- HfO$_5$W in Pm, +2.4% [010]/[001] shear strain: DFT-PBEsol hole effective mass (harmonic mean over directions) 2.156 m₀, E$_{strained}$ − E$_{unstrained}$ 1.051 meV/atom, shear stress σ$_s$ 1.117 GPa
- Cs$_2$GeO$_4$Pb in C2: mBJ (remark: doubtful) hole effective mass (harmonic mean over directions) 4.881 m₀
- AlIn$_3$N$_6$Sc$_2$ in Pm, -2% uniaxial strain parallel to [100]: DFT-PBEsol hole effective mass (harmonic mean over directions) 0.635 m₀, E$_{strained}$ − E$_{unstrained}$ 4.471 meV/atom, uniaxial tensile stress (negative in compression) -6.171 GPa
- Bi2FeAlO6 in R3, no. 146, (0001) in-plane biaxial strain of +1%: DFT-r2SCAN (remark: not the ground state; doubtful: two programs disagree under PBEsol) hole effective mass (harmonic mean over directions) 2.187 m₀
- defect chalcopyrite CdIn$_2$Te$_4$, -0.8% uniaxial strain parallel to [001]: DFT (LDA) hole effective mass (harmonic mean over directions) 0.151 m₀
- BeCd$_3$S$_2$Se$_2$ in P3m1: GLLB-SC hole effective mass (harmonic mean over directions) 0.443 m₀
- smithsonite (CO$_3$Zn) in R$\bar{3}$c, (0001) plane strained biaxially by +0.8%: DFT-PBEsol hole effective mass (harmonic mean over directions) 1.669 m₀, E$_{strained}$ − E$_{unstrained}$ 1.071 meV/atom, average in-plane normal stress (+ tensile, − compressive) 2.270 GPa
- Ga$_2$In$_3$N$_6$Sc in Cm: SCAN (remark: doubtful) hole effective mass (harmonic mean over directions) 1.239 m₀